Task: estimate the PET-OMat-S (machine-learned potential) result for TaPdCuIn [F-43m, no. 216].
Answer: frequency of the lowest Γ-point optical mode (negative values denote imaginary frequencies) 116.6 cm-1

Task: estimate the PET-OMat-S (machine-learned potential) result for Mn8FeCoZn2 [I4/mmm, no. 139] (remark: not the ground state).
Answer: frequency of the lowest Γ-point optical mode (negative values denote imaginary frequencies) 91.28 cm-1